DFT results

With DFT (PBE), we obtain for BIn<sub>2</sub>PSb<sub>2</sub> (Imm2, #44) a formation energy per atom of 0.3 eV/atom.
Calculations on O<sub>6</sub>SrTi<sub>3</sub> (P4/mmm, #123) with DFT (PBEsol) yield a D(E<sub>F</sub>) of 0.451 states/eV per atom, an electron spin polarization in an energy window around E<sub>F</sub> of 74.69 % and a highest spin moment of any atom of 1.416 μB.
Measurements on ZnTe (F-43m) at ambient pressure find a density of 5.64 g/cm³ (300 K). Measurements on ZnTe (hexagonal high-temperature form, P63mc) at ambient pressure find a = 4.31, c = 7.09 Å (high-temperature form, above 430 C). With DFT (PBEsol), we obtain for wurtzite ZnTe (P63mc) (at 2 GPa) a lattice parameter a of 4.227 Å, a cell length c of 6.965 Å, a theoretical density of 5.947 g cm⁻³, a mean nearest-neighbour distance of 2.595 Å, a shortest Zn–neighbor distance in the first coordination shell of 2.595 Å and a maximum first-shell bond length around zinc of 2.599 Å.
Calculations on ordered Ge<sub>0.75</sub>Si<sub>0.25</sub> (R3m, #160) with Tersoff (force field) yield a lowest Γ-point phonon frequency excluding acoustic modes (imaginary reported as negative) of 119.7 cm^-1.
Calculations on GaSb-I (under uniaxial strain of +1% in the [111] direction) with DFT-LDA yield a mean atomic volume of 28 Å^3/atom.
Calculations on HfS<sub>8</sub>SnTi<sub>2</sub> (C2/m, #12) with PET-OMAD-S (machine-learned potential) yield a lowest Γ-point phonon frequency excluding acoustic modes (imaginary reported as negative) of 57.66 cm^-1.
Calculations on GaIn<sub>2</sub>Sb<sub>3</sub> (P3m1, #156) with r2SCAN meta-GGA yield a density of states within about 0.2 eV of the Fermi energy of 0.023 states/eV per atom, a polycrystalline shear modulus in the Voigt-Reuss-Hill approximation of 25.05 GPa, a VRH-averaged elastic modulus E of 63.59 GPa, a second-order elastic constant C<sub>11</sub> of 82.53 GPa, a second-order elastic constant C<sub>12</sub> of 28.70 GPa and a second-order elastic constant C<sub>13</sub> of 24.84 GPa.
Measurements on SiTh (Pnma) find a formation enthalpy of -30.6 kcal/mol (298 K). Calculations on FeB-type SiTh with MACE-MPA-0 (machine-learned potential) yield a formation energy per atom of -0.7 eV/atom.
With DFT (PBE), we obtain for F<sub>6</sub>Rb<sub>2</sub>Ti (P-3m1, #164) a calculated E<sub>g</sub> of 5.0 eV.
With DFT (PBE), we obtain for Bi<sub>2</sub>NiRu (P-3m1, #164) (under biaxial strain of -0.8% in the (0001) plane) a perpendicular strain ε<sub>⊥</sub> along the (0001) normal of 0.750 %.
With DFT (PBEsol), we obtain for Co<sub>3</sub>FeMnNi<sub>3</sub> (P4mm, #99) (under biaxial strain of +2.25% in the (001) plane, other dimensions fixed) a mean nearest-neighbour distance of 2.471 Å, a shortest Co–neighbor distance in the first coordination shell of 2.446 Å and a maximum first-shell bond length around cobalt of 2.519 Å.
With HSE06@PBE, we obtain for Sn4S7Se (Pm) (-3% uniaxial strain along [100]) a calculated E<sub>g</sub> of 1.4 eV.
With PET-OMAD-S (machine-learned potential), we obtain for C<sub>2</sub>TaW (R-3m, #166) a mean atomic volume of 11 Å^3/atom.
When unstrained O3PbTi (P4mm) is measured, the density is 7.9 g/cm³ (single crystal). When unstrained O3PbTi (tetragonal perovskite, P4mm) is measured, a = 3.903, c = 4.154 Å (293 K). Calculations on tetragonal perovskite O<sub>3</sub>PbTi (under uniaxial strain of +2.4% in the [001] direction) with DFT (PBE) yield a lattice parameter a of 3.821 Å, a cell length c of 4.880 Å, a theoretical density of 7.063 g cm⁻³, a mean nearest-neighbour distance of 1.989 Å, a shortest Ti–neighbor distance in the first coordination shell of 1.742 Å and a maximum first-shell bond length around titanium of 1.742 Å.
With r2SCAN meta-GGA, we obtain for WGeO4 (Pnna) (+1% biaxial strain in the (010) plane, other dimensions held) a mean nearest-neighbour distance of 1.864 Å, a shortest W–neighbor distance in the first coordination shell of 1.803 Å and a maximum first-shell bond length around tungsten of 2.120 Å.
With GFN1-xTB (tight binding), we obtain for ordered Si<sub>0.5</sub>Ge<sub>0.25</sub>Sn<sub>0.25</sub> (P-4m2, #115) (under biaxial strain of +1.5% in the (001) plane) a strain energy of 3.095 meV atom⁻¹ and a mean in-plane stress σ<sub>∥</sub> (positive = tensile) of 1.306 GPa.